First-principles data

crystal, symmetry, system, theory, "nearest-neighbour Sn–Te distance, charge state +4 [angstrom]", "off-center distance of the Sn dopant, charge state +4 [angstrom]", "nearest-neighbour Sn–Cd distance, charge state +2 [angstrom]", "off-center distance of the Sn dopant, charge state +2 [angstrom]", "nearest-neighbour Sn–Mg distance, charge state -2 [angstrom]", "off-center distance of the Sn dopant, charge state -2 [angstrom]"
Mg3CdTe4, P-43m, "Sn on Te's site, an ordered alloy", HSE06, 2.94, 2.16, 2.83, 2.01, 2.67, 0.27